Calculated properties

stepped H-covered Si(001)-(2×1) with SB steps of the nonrebonded type, reaction H(g) + H* → H2(g) (abstraction by a radical) at a surface Si atom at a step's edge, lateral cell area of 4.73 nm² | rev-vdW-DF2//r2SCAN+rVV10 (remark: not checked against measurements) | reaction energy from separated reactants to separated products -1.30 eV
electrode reaction [GeF(OH)<sub>5</sub>]²⁻ + 2H⁺ + 2e⁻ ⇄ [GeOF(OH)]²⁻ + 3H<sub>2</sub>O (aqueous) | PBE0-D3(BJ)/SMD//B3LYP-D4 with no outer waters (remark: the same calculation in ωB97M-V/SMD missed its lab check; the method's mean absolute error on like measurements is 0.38 V) | E° vs SHE -0.36 V
reaction CoCp2* → Co(Cp)* + (Cp)* on Co/Si-terminated CoSi(100) precovered with 6.4 Cl per nm², lateral cell area: 1.56 nm² | optB88-vdW//rev-vdW-DF2 (remark: the same calculation in rev-vdW-DF2 missed its lab check on clean surfaces' barriers; the clean surface's value is doubtful; DFT didn't follow the whole path; it binds differently on the clean surface) | E<sub>TS</sub>(covered) − E<sub>TS</sub>(clean), both relative to the gas phase 0.16 eV
amine-functionalized monoclinic HfO<sub>2</sub>(001) (3.8 bridging NH<sub>2</sub> per nm², 3.8 bridging OH per nm²), band of the O-H stretch of hydrogen-bonded OH bonded to two Hf (one mode per cell) at the reacting site after the step N-H* + SiMe3(NMe2) → N-SiMe3* + HNMe2, A<sub>cell</sub> = 1.1 nm² | r2SCAN+rVV10 (remark: the product may have lower forms) | average bond length for the stretching mode 1.000 Å | bond-projected interatomic force constant in Cartesian coordinates 32.1 eV/Å² | d<sub>HB</sub>(H···O) 1.67 Å
oxidative addition IrCl3(g) + CH4(g) → IrH(CH3)Cl3(g) | ωB97M-V on a saddle from the learned potential OrbMol-v2 (remark: not checked against measurements; DFT didn't confirm this saddle; strong spin-orbit coupling is left out) | relative electronic energy of the singlet TS for step 1 of 2 (separated reactants taken as zero) 41.4 kJ mol⁻¹ | relative electronic energy of the singlet TS for step 2 of 2 (separated reactants taken as zero) 49.5 kJ mol⁻¹
reconstructed α-cristobalite SiO<sub>2</sub>(101) with NH<sub>2</sub>, after adsorbing 2.5 HF per nm², A = 1.63 nm² per surface cell | r2SCAN+rVV10 (remark: from a provisional projection; the surface is metastable, as it has a lower form) | average H–N ICOHP of added H bonded to 1 N -8.98 eV | average covalent bond order ICOBI between H and N for newly added H bonded to 1 N 0.89
hydrogen-terminated germanium (110) with one Ge-H bond per top-layer atom, etch step (*Ge)(*GeH)2Ge(OH) + H2O(g) + H2O(g) → (*GeH)2Ge(OH)2 + *GeH + H2O(g) (H2O breaking the Ge-Ge back bond, with a second H2O as the proton's relay), 1.36 nm² slab model | r2SCAN+rVV10 (remark: its k-points omit Γ, so the gap may be too wide) | slab valence band maximum (VBM) including surface states, relative to vacuum, before reaction -5.12 eV | vacuum-referenced lowest unoccupied eigenvalue of the slab prior to the step -3.00 eV | E<sub>HOMO</sub> − E<sub>vac</sub> of the slab (after the step, any gaseous product desorbed) -5.25 eV | slab LUMO energy vs. vacuum after reaction, with any gas-phase product removed -3.11 eV
amorphous In-Ga-Zn oxide (In:Ga:Zn = 1:4:1), O atom (bonded to 1 In, 1 Ga and 1 Zn; 3.76 Å from the defect) at interstitial H (charge +1; as a hydroxyl; nearest metals Ga at 2.3 Å, In at 2.8 Å, Ga at 3.0 Å, Zn at 3.1 Å and Ga at 3.2 Å) | LAK on r2SCAN geometries (remark: such values missed their lab check; a learned potential made the glass; includes a lasting rearrangement of the glass) | electric quadrupole coupling constant C_Q of the O-17 nucleus 4.83 MHz
hydroxylated monoclinic ZrO<sub>2</sub>(001) with a bridging OH coverage of 7.5 per nm², in which 1.9 OH per nm² have been replaced by Cl, reaction OH(surface) + 1/2 Cl2(g) → Cl(surface) + 1/2 O2(g) + 1/2 H2(g), A = 1.07 nm² per surface cell | RPBE//r2SCAN+rVV10 (remark: not checked against measurements) | avg. reaction energy, zero to current coverage 1.50 eV
(0001) face of beta-Si<sub>3</sub>N<sub>4</sub> bearing 6.0 NH<sub>2</sub> and 6.0 NH species per square nanometre, C atom (in C4FeO4; bonded to O and Fe; one of 4 alike) of the adsorbed product of the step Fe(CO)5 → Fe(CO)4* + CO, surface concentration Γ = 0.67 nm⁻² | r2SCAN ΔSCF on r2SCAN+rVV10 geometries (remark: not checked against measurements; the product may have lower forms; less sure, as electrons probably drifted into a level that the hole pulls down) | core-level C 1s binding-energy shift (relative to C bonded to O and Fe in gaseous Fe(CO)5, a mean over 5 such atoms) -3.19 eV | final-state (screening) part of the C 1s shift (relative to C bonded to O and Fe in gaseous Fe(CO)5, a mean over 5 such atoms) -1.19 eV
AlN, O incorporated on the N sublattice neighboring Zr incorporated on the Al sublattice, charge +1, spin 1/2, about Cs symmetry, nucleus: Al with 4 N at 1.88 to 1.90 Å, 3.28 Å from the atom with the most spin, mean of 2 alike | HSE (remark: the isotropic part lacks core polarization) | isotropic ²⁷Al HFCC 3.82 MHz | b(²⁷Al) = (A<sub>∥</sub> − A<sub>iso</sub>)/2 0.75 MHz
polar orthorhombic HfO<sub>2</sub> (space group 29) with cation-site Gd at 12.5% and compensating O vacancies on 3.12% of the O sublattice, ε = 0% (biaxial), (001) film, Hf<sub>28</sub>Gd<sub>4</sub>O<sub>62</sub> SQS supercell, uniform P reversal, spacer and polar layers trading places | r2SCAN+rVV10 (remark: not checked against measurements) | polarisation switching barrier 51.7 meV per formula unit | total energy change on polarization reversal with the dopant configuration frozen 46.2 meV per formula unit | half of the polarisation reversal 2P_s along the c-axis 42.9 μC/cm2